| crystal | space group | case | functional | remark | result |
|---|---|---|---|---|---|
| SnPtS$_{2}$Se$_{2}$ | P$\bar{3}$m1 | biaxial ε$_{∥}$ = +2%, (0001) plane | r2SCAN+rVV10 | - | energy relative to the unstrained cell 8.452 meV/atom; mean in-plane stress, positive in tension 2.971 GPa |
| Mg2PbSiSb4 | I-4 | +1.6% biaxial strain in the (001) plane, other dimensions held | PET-MAD-S 1.6+D3(BJ) (machine-learned potential) | - | energy relative to the unstrained cell 4.667 meV/atom; mean in-plane stress, positive in tension 1.390 GPa |
| SnO | Pmn2$_{1}$ | +2% biaxial (001) strain at constant perpendicular cell length | DFT (LDA) | doubtful: it relaxed to a cell whose proportions differ from the given one's by over 8% | energy relative to the unstrained cell 3.131 meV/atom; mean in-plane stress, positive in tension 1.585 GPa |
| RbTlIn2Cl4 | P2/m | +3.6% biaxial strain in the (010) plane, other dimensions held | DFT-PBEsol | - | energy relative to the unstrained cell 11.16 meV/atom; mean in-plane stress, positive in tension 1.415 GPa |
| wurtzite AlAs | P63mc | -1.2% uniaxial strain along [0001] | DFT-PBEsol | - | energy relative to the unstrained cell 1.379 meV/atom; uniaxial stress, positive in tension -1.588 GPa |
| Sc3In2Al2N7 | R-3m | +2% biaxial strain in the (0001) plane, other dimensions held | DFT-PBEsol | - | energy relative to the unstrained cell 13.73 meV/atom; mean in-plane stress, positive in tension 9.809 GPa |
| rutile SnO$_{2}$ | - | biaxial ε$_{∥}$ = +1.5%, (100) plane | vdW-DF-C09 | - | energy relative to the unstrained cell 3.484 meV/atom; mean in-plane stress, positive in tension 3.116 GPa |
| ordered In$_{0.2}$Al$_{0.8}$N | Imm2 | -3% biaxial (001) strain at constant perpendicular cell length | PET-MAD-S 1.6 (machine-learned potential) | - | energy relative to the unstrained cell 28.55 meV/atom; mean in-plane stress, positive in tension -14.29 GPa |
| PbCd2SeTe2 | Cm | +0.75% uniaxial strain along [010] | DFT (LDA) | - | energy relative to the unstrained cell 0.161 meV/atom; uniaxial stress, positive in tension 0.240 GPa |
| ordered W$_{0.75}$Mo$_{0.25}$SO | Pm | -3% [100] uniaxial strain | r2SCAN+D3(BJ) | - | energy relative to the unstrained cell 14.38 meV/atom; uniaxial stress, positive in tension -10.59 GPa |
| ordered GaTe$_{0.5}$Se$_{0.5}$ | R$\bar{3}$m | +1.5% shear, axes [11$\bar{2}$0] and [1$\bar{1}$00] | PET-OMAD-S (machine-learned potential) | - | energy relative to the unstrained cell 0.355 meV/atom; shear stress 0.335 GPa |
| NbAs$_{2}$ | C2/m | biaxial ε$_{∥}$ = +3%, (100) plane | HISS+SOC | - | energy relative to the unstrained cell 28.43 meV/atom; mean in-plane stress, positive in tension 8.039 GPa |
| MgCd3Hg2S6 | P3m1 | -0.8% uniaxial strain along [11-20] | SevenNet-l3i5+D3(BJ) (machine-learned potential) | - | energy relative to the unstrained cell 0.187 meV/atom; uniaxial stress, positive in tension -0.301 GPa |
| α-GaN | - | biaxial ε$_{∥}$ = +1%, (10$\bar{1}$0) plane | GFN1-xTB (tight binding) | - | energy relative to the unstrained cell 1.584 meV/atom; mean in-plane stress, positive in tension 1.937 GPa |
| TaIrSi | F-43m | -1.5% biaxial strain in the (001) plane | TPSS | - | energy relative to the unstrained cell 6.497 meV/atom; mean in-plane stress, positive in tension -4.039 GPa |
| ordered Si$_{0.25}$Ge$_{0.75}$ | R3m | biaxial ε$_{∥}$ = +1.5%, (0001) plane | r2SCAN+rVV10 | - | energy relative to the unstrained cell 5.866 meV/atom; mean in-plane stress, positive in tension 2.784 GPa |
| HfMnAu$_{4}$ | C2/m | +4.5% shear, axes [010] and [100] | PET-OMat-S (machine-learned potential) | - | energy relative to the unstrained cell 7.020 meV/atom; shear stress 2.830 GPa |
| ordered ZnS$_{0.4}$Se$_{0.4}$Te$_{0.2}$ | R3m | biaxial ε$_{∥}$ = +1.5%, (10$\bar{1}$0) plane | DFT (LDA) | - | energy relative to the unstrained cell 3.811 meV/atom; mean in-plane stress, positive in tension 1.861 GPa |
| CdSiP2 | I-42d | -0.5% biaxial strain in the (001) plane | DFT-PBEsol | - | energy relative to the unstrained cell 0.391 meV/atom; mean in-plane stress, positive in tension -0.525 GPa |
| 3R-WS$_{2}$ | - | +2.4% [1$\bar{1}$00] uniaxial strain | SCAN+rVV10 | - | energy relative to the unstrained cell 6.803 meV/atom; uniaxial stress, positive in tension 5.430 GPa |
| Bi$_{2}$STeCl$_{2}$ | P3m1 | -1% [0001] uniaxial strain | r2SCAN+D3(BJ)-ATM | - | energy relative to the unstrained cell 0.179 meV/atom; uniaxial stress, positive in tension -0.182 GPa |
| PtS$_{2}$ | R$\bar{3}$m | -3.6% biaxial (0001) strain at constant perpendicular cell length | rev-vdW-DF2 | - | energy relative to the unstrained cell 40.44 meV/atom; mean in-plane stress, positive in tension -9.711 GPa |
| Rb$_{2}$TiCl$_{4}$Br$_{2}$ | I4/mmm | biaxial ε$_{∥}$ = +0.8%, (001) plane | r2SCAN+rVV10 | - | energy relative to the unstrained cell 0.258 meV/atom; mean in-plane stress, positive in tension 0.182 GPa |
| NiAs-type MgTe | - | biaxial ε$_{∥}$ = +1.5%, (0001) plane | AM05 | - | energy relative to the unstrained cell 3.501 meV/atom; mean in-plane stress, positive in tension 1.427 GPa |